Computed values

Calculations on Cu2ZnSnS3Se (space group Cc) with r2SCAN meta-GGA yield a minimum first-shell distance around Se of 2.451 Å and a maximum distance from Se to its first-shell neighbors of 2.551 Å.
With HSE06 hybrid DFT, we obtain for Sn4SeS3 (space group Pm) a minimum first-shell distance around Se of 2.773 Å and a maximum distance from Se to its first-shell neighbors of 3.296 Å.
Calculations on Tl2Cu2ZrSe4 (space group C2/m, No. 12) with HSE06 hybrid DFT yield a minimum first-shell distance around Se of 2.439 Å and a maximum distance from Se to its first-shell neighbors of 2.718 Å.
With r2SCAN meta-GGA, we obtain for Sb6TeSe3 (space group Pm, No. 6) a minimum first-shell distance around Se of 2.810 Å and a maximum distance from Se to its first-shell neighbors of 3.720 Å.
Calculations on CoSe2 (space group C2/m, No. 12) with r2SCAN meta-GGA yield a minimum first-shell distance around Se of 2.332 Å and a maximum distance from Se to its first-shell neighbors of 2.579 Å.
Calculations on Ag2SiSe3 (space group Cc, No. 9) with DFT (PBEsol) yield a minimum first-shell distance around Se of 2.244 Å and a maximum distance from Se to its first-shell neighbors of 2.690 Å.
Calculations on HfSnSe2Te2 (space group Pm, No. 6) with r2SCAN+D3(BJ) yield a minimum first-shell distance around Se of 2.587 Å and a maximum distance from Se to its first-shell neighbors of 2.885 Å.